| crystal | symmetry | case | functional | result |
|---|---|---|---|---|
| PtMo2N3 | P-6m2 | - | r²SCAN | ΔHf -0.5 eV atom⁻¹ |
| Nd3AsSe3 | R3c | - | r2SCAN+rVV10 | ΔHf -2.1 eV atom⁻¹ |
| Ba5Bi3O | I4/mcm | - | r2SCAN+rVV10 | mean atomic volume 38 A^3/atom |
| TaNi2Ru | Ama2 | (010) surface plane, spin-restricted | r²SCAN | work function Φ 4.8 eV |
| TaS2Cl2 | C2/m | - | r²SCAN | mean atomic volume 23 A^3/atom |
| sulvanite Cu3NbTe4 | P-43m | - | r2SCAN+rVV10 | mean atomic volume 26 A^3/atom |
| Hf6InN | R-3 | - | r²SCAN | lowest formation energy of an AB + BA antisite defect pair 1.48 eV |
| Ac4Be3O9 | P2_1 | - | HSE06 | computed bandgap energy 5.0 eV |